compound	space group	system	theory	result
AlTa2ZrC2	No. 194	-	r2SCAN	bulk resistivity at room temperature 19 μΩ·cm
Ag2CdI4 (silver cadmium iodide)	No. 121	-2.4% biaxial strain in the (100) plane	PBEsol	static k value 7